Al<sub>3</sub>PAsSb (P3m1, no. 156), uniaxial strain ε = +2% along [11-20] / PET-OMAD-S+D3(BJ) (machine-learned potential) / energy relative to the unstrained structure 2.339 meV per atom / uniaxial stress σ (positive in tension) 1.597 GPa
InGaTe<sub>3</sub> (C2/m, no. 12) / WC / cell volume per atom 30.8 Å3/atom